Calculated properties

Calculations on InCu7O4 (space group C2/m) with DFT-PBE yield a unit-cell edge length a of 6.415 Å, a lattice constant b of 6.055 Å, a c of 9.219 Å, a calculated density of 5.862 g/cm3, a mean NN distance of 1.909 Å and a β angle of the conventional unit cell of 99.33 degrees.

Calculations on β-LiVAsO5 with PBE+U yield a magnetic moment per atom of 0.12 μB/atom.